{"compound": "LiPt2", "space_group": "Fd-3m", "method": "PBEsol", "density of states within about 0.2 eV of the Fermi level [states/eV per atom]": 0.385}
{"compound": "C8H18N2Te4", "space_group": "C2/m", "method": "r2SCAN+D3(BJ)-ATM", "formation energy [eV per atom]": 0.00}
{"compound": "Ba6O8Zr", "space_group": "Fm-3m", "method": "PBEsol", "volume [Å³ per atom]": 20.3}
{"compound": "Ba2Se3Sr2Te", "space_group": "Pmmm", "system": "+2% biaxial strain in (001), no Poisson relaxation", "method": "PBEsol", "hole mass (harmonic mean over directions) [m_e]": 0.392, "energy relative to the unstrained cell [meV/atom]": 6.881, "mean in-plane stress, positive in tension [GPa]": 1.723}
{"compound": "Hf3OP", "space_group": "Cmcm", "method": "PBEsol", "formation energy [eV per atom]": -1.67}
{"compound": "AlGaPSb", "space_group": "P2/m", "method": "PBEsol", "volume [Å³ per atom]": 24.8}
{"compound": "Al2LuPt2", "space_group": "P4/nmm", "system": "uniaxial [110] strain of +2%", "method": "SG4", "volume [Å³ per atom]": 17.7}
{"compound": "Cd4MgS3Te2", "space_group": "Cm", "method": "r2SCAN", "mean distance from the Mg site to its 4 nearest neighbours [Å]": 2.673}
{"compound": "bcc Ta", "system": "+3.38% [001]/[110] shear strain", "method": "BEEF-vdW", "density of states within about 0.2 eV of the Fermi level [states/eV per atom]": 1.406, "mean Fermi velocity [10⁵ m/s]": 5.643, "energy relative to the unstrained cell [meV/atom]": 4.725, "shear stress [GPa]": 2.536}
{"compound": "cubic CaO3Si perovskite", "space_group": "Pm-3m", "system": "uniaxial [001] strain of -3%", "method": "TASK", "computed smallest direct gap [eV]": 7.438}
{"compound": "O4Pb2Ti", "space_group": "I4/mmm", "system": "at p = 3 GPa", "method": "TM", "volume [Å³ per atom]": 13.8}
{"compound": "SeSi2Sn4Te", "space_group": "P-6m2", "method": "r2SCAN", "density of states within about 0.2 eV of the Fermi level [states/eV per atom]": 0.359}
{"compound": "As2Be4KP", "space_group": "C2/m", "method": "r2SCAN", "formation energy [eV per atom]": -0.34}
{"compound": "CuMn2Se4", "space_group": "C2/m", "method": "r2SCAN", "volume [Å³ per atom]": 19.5}
{"compound": "CoPtSi2", "space_group": "Pmc2_1", "method": "rVV10", "volume [Å³ per atom]": 13.8}
{"compound": "C5H8N4O4", "space_group": "Cc", "system": "at p = 4 GPa", "method": "MGGAC", "hole mass (harmonic mean over directions) [m_e]": 2.649}